r2SCAN+rVV10 gives monoclinic Ba₅CrN₅ [C2/m, No. 12] a computed band gap of 0.21 eV.
r2SCAN+U+rVV10 gives Mn3PdO8 [R-3m] a computed band gap of 1.80 eV.
HSE06 gives a disordered solid solution of Ge₀.₈₆₇Mg₀.₁₃₃Te [R3m, No. 160] a computed band gap of 1.07 eV.
HSE06 gives a random alloy of BiLaO2Te [I4/mmm] a computed band gap of 1.67 eV.
HSE06 predicts that a random alloy of Sc2S2.65Se0.35 [Fddd] has a computed band gap of 1.89 eV.
HSE06 predicts that a disordered solid solution of Sr₀.₉₃₈Cr₀.₀₆₂O [Fm-3m, No. 225] has a computed band gap of 2.80 eV.
HSE06 gives a disordered solid solution of AlNb₀.₅Ta₀.₅O₄ [C2/m, No. 12] a computed band gap of 5.27 eV.
r2SCAN+rVV10 gives CuAu-ordered InAlAs2 [P-4m2] a computed band gap of 1.24 eV.